- the reaction MoO(acac)2(OH)* → MoO(acac)2* + OH* on Mo(321), acac: acetylacetonate: RPBE//rev-vdW-DF2 (remark: this method puts whole depositions too far uphill) reaction energy (each species adsorbed separately) -0.63 eV